Simulation summary

[r2SCAN meta-GGA] FeCo₆Ga₃(0 1 0) surface [P2₁/m], 4.0-Å-thick slab: magnetization M = 1.3 Bohr magnetons per atom
[MACE-MPA-0 (machine-learned potential)] Ca₂Cu₃O₅ [Cmmm]: bulk elastic modulus = 112 GPa